Calculated properties

Within rev-vdW-DF2, N2H4* dissociation to 2 NH2* on the Rh(211) surface covered with 9.4 NH per nm² (1.07 nm² surface supercell) (remark: the barrier may be too high, as the path starts above the reactants' lowest state; the layer rearranges into a higher form than its reference, and a lower one may exist) is found to have a N-N distance in the transition state (breaking bond) of 1.91 Å, a magnitude of the transition state's imaginary frequency (rigid slab) of 324 cm-1, a net Bader charge on the adsorbate in the transition state of -0.12 e and a zero-point correction to the forward barrier of -0.12 eV.